Within r2SCAN+rVV10, the (1 2 1) surface of YVO3 in Pnma is found to have an ionization potential of 4.0 eV.